Simulation summary

K2CuPt2O6 (space group C2/m) by r2SCAN+U => occupation n_3p per K atom 5.9, normalized first moment of the occupied K 3p projected density of states about the VBM -13.08 eV, occupation n_3d per Cu atom 9.2, normalized first moment of the occupied Cu 3d projected density of states about the VBM -3.52 eV, occupation n_5d per Pt atom 7.7, normalized first moment of the occupied Pt 5d projected density of states about the VBM -3.56 eV
Nb5Ga2Sn (space group Fmmm) by r2SCAN => occupation n_4d per Nb atom 4.3, centroid of the occupied Nb 4d PDOS (E_F = 0) -1.99 eV, occupation n_4s per Ga atom 1.0, centroid of the occupied Ga 4s PDOS (E_F = 0) -7.07 eV, occupation n_4p per Ga atom 2.3, centroid of the occupied Ga 4p PDOS (E_F = 0) -2.80 eV
MnNb2Te6 (space group C2/m) by r2SCAN+rVV10 => occupation n_3d per Mn atom 5.5, centroid of the occupied Mn 3d PDOS (E_F = 0) -3.30 eV, occupation n_4d per Nb atom 4.3, centroid of the occupied Nb 4d PDOS (E_F = 0) -2.22 eV, occupation n_5s per Te atom 1.8, centroid of the occupied Te 5s PDOS (E_F = 0) -11.21 eV
Ta2Nb5 (space group R-3m) by r2SCAN => occupation n_5d per Ta atom 3.9, centroid of the occupied Ta 5d PDOS (E_F = 0) -1.70 eV, occupation n_4d per Nb atom 4.3, centroid of the occupied Nb 4d PDOS (E_F = 0) -1.65 eV
ordered Ba2Sr0.25Ca0.75WO6 (space group P-1) by r2SCAN => occupation n_5p per Ba atom 5.9, normalized first moment of the occupied Ba 5p projected density of states about the VBM -10.66 eV, occupation n_5d per W atom 3.1, normalized first moment of the occupied W 5d projected density of states about the VBM -3.76 eV, occupation n_2p per O atom 5.1, normalized first moment of the occupied O 2p projected density of states about the VBM -1.74 eV
Sr2Ir4InGe3 (space group P-4m2) by r2SCAN => occupation n_5d per Ir atom 8.3, centroid of the occupied Ir 5d PDOS (E_F = 0) -2.78 eV, occupation n_5s per In atom 1.2, centroid of the occupied In 5s PDOS (E_F = 0) -6.24 eV, occupation n_5p per In atom 2.0, centroid of the occupied In 5p PDOS (E_F = 0) -3.94 eV
Sr4Pd5PtP6 (space group Immm) by r2SCAN => occupation n_4d per Pd atom 9.3, centroid of the occupied Pd 4d PDOS (E_F = 0) -3.30 eV, occupation n_5d per Pt atom 9.0, centroid of the occupied Pt 5d PDOS (E_F = 0) -3.50 eV, occupation n_3p per P atom 3.9, centroid of the occupied P 3p PDOS (E_F = 0) -3.83 eV
Hf2Ni6Al (space group P-3m1) by r2SCAN => occupation n_5d per Hf atom 3.1, centroid of the occupied Hf 5d PDOS (E_F = 0) -2.89 eV, occupation n_3d per Ni atom 8.8, centroid of the occupied Ni 3d PDOS (E_F = 0) -2.20 eV, occupation n_3p per Al atom 2.5, centroid of the occupied Al 3p PDOS (E_F = 0) -3.86 eV